formula; symmetry; system; method; remark; result
amorphous WO3 with 4.1 OH per nm² (a model of tungsten's native oxide); -; "reaction O-H* + MoO2Cl2 → O-MoO2Cl* + HCl at a full inhibitor layer of (dimethylamino)trimethylsilane (bound by SiMe3(NMe2) + H* → SiC3H9* + C2H7N; 2.7 per nm²), 1.46 nm² cell"; optB88-vdW//r²SCAN+rVV10; "not checked against measurements; one patch of a glass that a learned potential made"; reaction energy including product desorption, relative to the separated reactants 1.50 eV
the reaction CH3CH(CH3)CH2C(CH3)CH3* → CH3CH(CH3)CHC(CH3)CH3* + H* on Ru(10-15); -; -; rev-vdW-DF2; this method missed its lab check; barrier height from the adsorbed reactant to the transition state 0.09 eV
an interstitial O2 molecule in amorphous InGaZnO4 of low density (5.24 g/cm³); -; at a site beside a void where it rests at charge 0 as a triplet O2 molecule, with O bonded to no metal, and O bonded to no metal, Fermi level at the conduction band minimum, against O2 gas; HISS; "a learned potential made the glass; not checked against measurements, and a related check on crystals missed; without dispersion; one site in one model"; "formation energy at charge 0 0.25 eV; formation energy at charge -1 -0.22 eV; formation energy at charge -2 -0.70 eV"
ScNi2Ga; Fm-3m; -; r²SCAN + spin-orbit coupling; not checked against measurements; resistivity–mean free path product, constant-λ approximation 8.76 ×10⁻¹⁶ Ω m²